Q: What does RPBE//rev-vdW-DF2 give for layer of C adatoms on the (211) surface of Rh (simulation cell of 1.07 nm² in the surface plane) (remark: a forced packing, past saturation)?
A: The average formation energy per adsorbate with respect to CH4 and H2 gases, 16.9 adsorbates/nm² is 3.31 eV.

Task: estimate the RPBE//rev-vdW-DF2 result for I adlayer on the Al-terminated Ni2Al3(10-11) surface (simulation cell of 1.21 nm² in the surface plane) (remark: not checked against measurements).
Answer: average formation energy per adsorbate with respect to I2 gas, 0.8 adsorbates/nm² -1.95 eV, average formation energy per adsorbate with respect to I2 gas, 1.7 adsorbates/nm² -1.96 eV, average formation energy per adsorbate with respect to I2 gas, 2.5 adsorbates/nm² -1.87 eV, average formation energy per adsorbate with respect to I2 gas, 3.3 adsorbates/nm² -1.81 eV, average formation energy per adsorbate with respect to I2 gas, 4.1 adsorbates/nm² -1.70 eV and average formation energy per adsorbate with respect to I2 gas, 5.0 adsorbates/nm² -1.58 eV

Task: estimate the rev-vdW-DF2 result for O adlayer on the Si-terminated NiSi2(111) surface (simulation cell of 1.15 nm² in the surface plane) (remark: not checked against measurements; the surface itself rearranges; lies above a mixture of thinner and denser layers in rev-vdW-DF2; may be far too high, as forms that rebuild the surface were set aside).
Answer: average formation energy per adsorbate with respect to O2 gas, 10.4 adsorbates/nm² -2.86 eV

Q: What does r2SCAN+rVV10//rev-vdW-DF2 give for adsorbed CH3O on the Si-terminated (112) surface of tetragonal WSi2 (simulation cell of 1.24 nm² in the surface plane) (remark: not checked against measurements)?
A: The average formation energy per adsorbate at a coverage of 0.8 nm⁻², relative to gas-phase CH4, H2O and H2 is -0.41 eV, the average formation energy per adsorbate at a coverage of 2.4 nm⁻², relative to gas-phase CH4, H2O and H2 is -0.37 eV and the average formation energy per adsorbate at a coverage of 4.8 nm⁻², relative to gas-phase CH4, H2O and H2 is -0.35 eV.

Q: What does rev-vdW-DF2 give for an adlayer of WCp on W(110) (simulation cell of 1.14 nm² in the surface plane) (remark: not checked against measurements; lies above a mixture of thinner and denser layers in rev-vdW-DF2)?
A: The average formation energy per adsorbate at a coverage of 1.8 nm⁻², relative to bulk W and gas-phase CH4 and H2 is 4.49 eV, the average formation energy per adsorbate at a coverage of 2.6 nm⁻², relative to bulk W and gas-phase CH4 and H2 is 4.35 eV and the average formation energy per adsorbate at a coverage of 4.4 nm⁻², relative to bulk W and gas-phase CH4 and H2 is 5.02 eV.

Task: estimate the rev-vdW-DF2 result for CHC/Al3Ti(110) adlayer system with Al termination (simulation cell of 1.4 nm² in the surface plane) (remark: not checked against measurements).
Answer: average formation energy per adsorbate with respect to CH4 and H2 gases, 0.7 adsorbates/nm² 2.94 eV

Task: estimate the optB88-vdW//rev-vdW-DF2 result for C-adsorbed IrSi(011) (Si termination, axis order b < a < c) (simulation cell of 1.57 nm² in the surface plane) (remark: not checked against measurements).
Answer: average formation energy per adsorbate with respect to CH4 and H2 gases, 0.6 adsorbates/nm² 2.97 eV and average formation energy per adsorbate with respect to CH4 and H2 gases, 2.5 adsorbates/nm² 2.86 eV

Task: estimate the rev-vdW-DF2 result for adsorbed layer of F atoms on Al/Ir-terminated IrAl(110) (simulation cell of 1.02 nm² in the surface plane) (remark: not checked against measurements; the surface itself rearranges; may be far too high, as forms that rebuild the surface were set aside).
Answer: average formation energy per adsorbate with respect to F2 gas, 11.7 adsorbates/nm² -3.44 eV and average formation energy per adsorbate with respect to F2 gas, 13.7 adsorbates/nm² -3.45 eV